Computed values

tetragonal Co3 Cu4 Pd1 in P4/mmm, double counting: fixed, bands: pbesol, kelvin: 600 | PBEsol+DMFT at 600 K with a fixed double counting | magnetic ions' share of the states at the poorer edge of the gap by DMFT, taken as 0 if there is no gap or a wide band sets it 0.00 %